Task: estimate the r2SCAN meta-GGA result for an extra Pd atom in hydrogenated amorphous silicon carbonitride (SiCN:H) with 39% H (charge 0, mean over cells' lowest sites) (remark: the glass is a bond-switching model).
Answer: net atomic charge of Pd from Bader analysis -0.38 e and total magnetic moment 0.0 μB

Task: estimate the r2SCAN on r2SCAN+rVV10 geometries result for a surface Pd atom (bonded to H and 9 Pd; level with the adsorbate-free surface's top heavy atom; one of 2 alike) beside reacted SiH(NMe2)3 (split into C6H18N3Si (on Pd) and H (on Pd)) on pristine Pd(111) (at a coverage of 0.95/nm²) (remark: other products may be lower).
Answer: Bader charge on Pd in the ground state 0.00 e and QTAIM charge of Pd in the presence of the core hole, including the hole's charge 0.19 e

Task: estimate the r2SCAN meta-GGA result for Pd diffusing by the vacancy mechanism in cubic CoSi2 (cobalt disilicide) [Fm-3m, #225] (from substitutional Pd on the Si sublattice plus an Si vacancy, the most stable pair having Pd on an Co site) (remark: a structure wasn't relaxed in its final electronic state).
Answer: Bader atomic charge of palladium in the transition-state configuration -0.76 e, magnetic moment of Pd at the transition state 0 μB, relaxation volume ΔV_rel at the transition state -3.7 Å³, shortest Pd-Si interatomic distance at the saddle point 2.35 Å and shortest Pd-Co interatomic distance at the saddle point 2.50 Å